SrZrO3/La0.5Y0.5LuO3 heterojunction, strained to Ba0.5Sr0.5HfO3 (001) | a dielectric-dependent hybrid + spin-orbit coupling (remark: this method failed a lab check: barrier for electrons) | CBO (La0.5Y0.5LuO3 − SrZrO3): 1.39 eV
Fm-3m HfN(100) on Pnnm CaBr2(100) | r²SCAN+rVV10 | shortest interatomic distance across the interface: 2.83 Å | interfacial dipole energy: -1.55 eV